| crystal | space group | case | theory | remark | result |
|---|---|---|---|---|---|
| BFe2Si2Y2 | C2/m, no. 12 | - | r2SCAN | - | rigidity modulus 76 GPa; Young modulus 181 GPa |
| Ca2NbO6Y | P21/c, no. 14 | - | r2SCAN | - | rigidity modulus 81 GPa; Young modulus 206 GPa |
| Ga2MgN4Si | Pmn21, no. 31 | (0 1 0) facet | r2SCAN | - | surface energy 1.88 J/m2 |
| Co2Dy2Ga | Immm, no. 71 | - | revTPSS | 4f moments left out; the magnetic order is undecided | net magnetization 0.00 μ_B/atom |